[DFT-HSE06] AlN (aluminum nitride), defect pair of lithium substituting for aluminum and germanium substituting for aluminum, charge +1, spin 1, about C1 symmetry, nucleus: Al with 4 N at 1.86 to 1.89 Å, 1.89 Å from the atom with the most spin (remark: the ground state is unsure; the isotropic part lacks core polarization): isotropic ²⁷Al hyperfine coupling a = -13.8 MHz, axial ²⁷Al hyperfine coupling b (A∥ = a + 2b) = 0.53 MHz